DFT results

CsCl-type ScRh, positive charge carriers (holes) / r²SCAN + spin-orbit coupling (remark: The undoped crystal's own electrons and holes change the coefficient by 10 μV/K or more up to 10²¹ per cm³ at 300 K, up to 10²¹ at 600 K and up to 10²¹ at 900 K, and the second set's often at heavier doping and lower temperature too. Those values, of which some even have their sign reversed, hang on the overlap, and on giving electrons and holes the same relaxation time) / Seebeck coefficient α for a doping density of 1e+18/cm³ at 300 K: -2 μV K⁻¹ / Seebeck coefficient α for a doping density of 1e+19/cm³ at 300 K: -2 μV K⁻¹ / Seebeck coefficient α for a doping density of 1e+20/cm³ at 300 K: -2 μV K⁻¹ / Seebeck coefficient α for a doping density of 1e+21/cm³ at 300 K: 0 μV K⁻¹
rock salt strontium sulphide (space group Fm-3m), positive charge carriers (holes) / r²SCAN + spin-orbit coupling / Seebeck coefficient α for a doping density of 1e+18/cm³ at 300 K: 544 μV K⁻¹ / Seebeck coefficient α for a doping density of 1e+19/cm³ at 300 K: 348 μV K⁻¹ / Seebeck coefficient α for a doping density of 1e+20/cm³ at 300 K: 172 μV K⁻¹ / Seebeck coefficient α for a doping density of 1e+21/cm³ at 300 K: 69 μV K⁻¹